Task: estimate the ωB97M-V//ωB97X-D3(BJ) result for the gas-phase dissociative electron attachment e⁻ + GaMe2(StBu) → GaMe(StBu) + CH3⁻ (remark: not checked against measurements).
Answer: thermochemical onset at 0 K 3.11 eV

Task: estimate the B2GP-PLYP-D3(BJ)//ωB97X-D3(BJ) result for the gas-phase dissociative ionization e⁻ + Cu(thd) → Cu + thd⁺ (rearranged) + 2 e⁻ (thd: 2,2,6,6-tetramethyl-3,5-heptanedionato) (remark: not checked against measurements).
Answer: thermochemical onset at 0 K 9.54 eV

Task: estimate the B2GP-PLYP-D3(BJ)//ωB97X-D3(BJ) result for the gas-phase dissociative ionization e⁻ + SeH(OMe) → Se(OMe)⁺ + H + 2 e⁻ (remark: not checked against measurements).
Answer: thermochemical onset at 0 K 11.50 eV

Task: estimate the r2SCAN-D4//ωB97X-D3(BJ) result for the gas-phase dissociative electron attachment e⁻ + n-C3F7OCF=CF2 → CF3CFCF2OCFCF2⁻ (rearranged) + F (parent molecule: perfluoro(propyl vinyl ether)) (remark: not checked against measurements).
Answer: thermochemical onset at 0 K 1.48 eV